Computed values

* Sn₂CuAu [P3m1]: optB88-vdW density of states within about 0.4 eV of the Fermi level 0.338 states/eV per atom
* GaSc5N6 [P-6m2], +3% uniaxial strain along [0001]: DFT (r2SCAN) mean transverse strain -0.723 %
* cubic FeBiO₃: DFT-PBE magnetic moment 0.53 μB/atom [measured: FeBiO3 (perovskite): saturation moment per atom = 0.01 μB (in a saturating field, 5 K, weak ferromagnetism of canted antiferromagnet, epitaxial film, SQUID magnetometry)]
* V₂NbHfS₈ [P2/m]: revPBE (remark: doubtful: it includes the strain energy of another functional's geometry) formation energy -0.78 eV/atom